Calculated properties

Crystal  System  Functional  Result
the transition state of the gas-phase protolysis SiHCl3 + CH3SH → SiHCl2SCH3 + HCl  singlet path  ωB97X-D3(BJ)  magnitude of ν_imag 504 1/cm; net charge of the first reactant fragment from Hirshfeld population analysis -0.33 e
the transition state of the gas-phase oxidative addition IrCl3 + H2O → IrH(OH)Cl3  triplet path  ωB97X-D3(BJ)  magnitude of ν_imag 1238 1/cm; net charge of the first reactant fragment from Hirshfeld population analysis -0.07 e; net unpaired spin population on the atoms from the first reactant 1.80